Computed values

When charge-compensated La/Ga co-doped polar orthorhombic ZrO2 (Pca2_1) with La on 6.25% and Ga on 6.25% of cation sites and vacancies on 3.12% of O sites (zero stress, single Zr28La2Ga2O62 SQS, single domain, axis 1 ∥ long axis, axis 3 ∥ P (fluorite reference)) is calculated with r2SCAN+rVV10 (remark: not checked against measurements; the polar phase is strongly distorted), the piezo coefficient d33 is 0.7 pm/V, the piezo coefficient d31 is 17.4 pm/V, the piezo coefficient d32 is -18.9 pm/V, the piezo coefficient d15 is 0.4 pm/V, the piezo coefficient d24 is 21.0 pm/V and the effective thin-film piezoelectric constant d33,f, clamped in plane, along c is -2.01 pm/V. We ran r²SCAN on Y-substituted wurtzite AlN (16.7% cation-site substitution) (zero pressure, one Al40Y8N48 SQS, single-domain state) (remark: the same calculation in r2SCAN+rVV10 missed its lab check) and found that its piezo coefficient d33 is 9.1 pm/V, its piezo coefficient d31 is -3.9 pm/V, its piezo coefficient d15 is -3.9 pm/V and its effective thin-film piezoelectric constant d33,f, clamped in plane, along c is 5.98 pm/V. We ran HSE06 on anion-substituted WZ AlN ([As] = 4.17% of anions) (monodomain state, Al48N46As2 cell at its equilibrium lattice parameters) (remark: the same calculation in r2SCAN+rVV10 missed its lab check) and found that its piezo coefficient d33 is 4.9 pm/V, its piezo coefficient d31 is -2.0 pm/V, its piezo coefficient d15 is -2.6 pm/V and its effective thin-film piezoelectric constant d33,f, clamped in plane, along c is 3.85 pm/V. We ran GGA-PBEsol on Yb-substituted wurtzite AlN (8.33% cation-site substitution) (zero pressure, one Al44Yb4N48 SQS, single-domain state) (remark: the same calculation in r2SCAN+rVV10 missed its lab check) and found that its piezo coefficient d33 is 8.6 pm/V, its piezo coefficient d31 is -3.5 pm/V, its piezo coefficient d15 is -3.3 pm/V and its effective thin-film piezoelectric constant d33,f, clamped in plane, along c is 5.94 pm/V. We ran GGA-PBEsol on Li-Al co-doped wurtzite ZnO with 25% Li and 25% Al on the cation sites (zero pressure, one Zn24Li12Al12O48 SQS, single-domain state) (remark: the same calculation in r2SCAN+rVV10 missed its lab check) and found that its piezo coefficient d33 is 12.9 pm/V, its piezo coefficient d31 is -6.0 pm/V, its piezo coefficient d15 is -11.8 pm/V and its effective thin-film piezoelectric constant d33,f, clamped in plane, along c is 7.57 pm/V. When Pca2₁ Hf0.75Zr0.25O2 with 6.25% La on cation sites, compensated by vacancies on 1.56% of O sites (zero stress, single Hf23Zr7La2O63 SQS, single domain, axis 1 ∥ long axis, axis 3 ∥ P (fluorite reference)) is calculated with HSE06 (remark: not checked against measurements), the piezo coefficient d33 is -1.8 pm/V, the piezo coefficient d31 is -4.3 pm/V, the piezo coefficient d32 is -2.0 pm/V, the piezo coefficient d15 is -5.4 pm/V, the piezo coefficient d24 is 5.6 pm/V and the effective thin-film piezoelectric constant d33,f, clamped in plane, along c is -3.58 pm/V. We ran r2SCAN+rVV10 on Sc-doped wurtzite AlN (50% of cations replaced), dopants in full columns along [0001] (monodomain state, Al24Sc24N48 cell at its equilibrium lattice parameters) (remark: uncertain, as one strain is very soft; functionals disagree widely) and found that its piezo coefficient d33 is 82.1 pm/V. We ran HSE06 on polar orthorhombic (Pca21) HfO2 with N on 3.12% of the anion sites and F on 3.12% of the anion sites (at zero stress, Hf32O60N2F2 supercell without domain walls, tensor axes: 1 long axis, 3 along P (P = 0 in fluorite)) (remark: not checked against measurements) and found that its piezo coefficient d33 is -1.0 pm/V, its piezo coefficient d31 is -3.8 pm/V, its piezo coefficient d32 is -1.6 pm/V, its piezo coefficient d15 is -3.4 pm/V, its piezo coefficient d24 is 5.1 pm/V and its effective thin-film piezoelectric constant d33,f, clamped in plane, along c is -2.43 pm/V.